crystal	symmetry	system	method	remark	surface energy [J/m2]
orthorhombic Pt2SrBaSb6	Amm2	(1 1 0)-oriented surface, 10.6 Å film	r2SCAN meta-GGA	doubtful: it includes the strain energy of another functional's geometry	0.3
cubic AlZr3	Pm-3m	(1 1 1)-oriented surface, 5.1 Å film	DFT (PBEsol)	doubtful: it includes the strain energy of another functional's geometry	1.8
Al5GaAs6	P31m	(10-10) surface, 12.1 Å film	MACE-MPA-0 (machine-learned potential)	-	0.6
rhombohedral GaBNP	R3m	(11-20)-oriented surface, 4.8 Å film	DFT (PBE)	-	1.3
monoclinic Sn2Cd2Ni3	C2/m	(0 0 1)-oriented surface, 9.8 Å film	r2SCAN meta-GGA	doubtful: it includes the strain energy of another functional's geometry	1.0
orthorhombic GaCoAgO3	Pmn21	(1 0 0)-oriented surface, 8.0 Å film	r2SCAN+rVV10	doubtful: it includes the strain energy of another functional's geometry	0.9
monoclinic AlBP2	C2/m	(1 0 0)-oriented surface, 17.7 Å film	DFT (PBE)	-	0.7
hexagonal CoMn	P-6m2	(11-20)-oriented surface, 7.3 Å film	r2SCAN meta-GGA	doubtful: it includes the strain energy of another functional's geometry	1.4